| formula | space group | experiment | theory | calculated band gap [eV] |
|---|---|---|---|---|
| SnZnHg₂Rb₂Sb₄ | No. 18 | - | HSE06 hybrid DFT | 0.54 |
| NaNbO3 | R3c | NaNbO3 (perovskite, Pbcm): band gap 3.3 eV | r²SCANh | 4.19 |
| PtLa₄CTe₂ | No. 166 | - | r2SCAN meta-GGA | 0.00 |
| NaCaWReO8 | I-4 | - | an optimally tuned hybrid with spin-orbit coupling | 5.53 |
| Cs₃AsS₃ | No. 198 | - | r²SCAN+rVV10 | 2.73 |
| Rh₃CrO₆ | No. 148 | - | HSE06 hybrid DFT | 2.99 |
| Be₅CN₂ | No. 186 | - | HSE06 hybrid DFT | 2.74 |
| VSiB | No. 63 | - | DFT (PBEsol) | 0.00 |